First-principles data

Within DFT (PBEsol), Mg2RhNiSb2 (No. 72) is found to have a bulk modulus K of 85 GPa.

Within PET-OMat-S (machine-learned potential), Pt4Cu3Al (No. 12) is found to have a bulk modulus K of 189 GPa.

Within HSE06 hybrid DFT, La2Fe2CoPtB4 (No. 21) is found to have a bulk modulus K of 142 GPa.

Zr2Au2AlGa (No. 115) was studied in MACE-MPA-0 (machine-learned potential), where its bulk modulus K equals 107 GPa.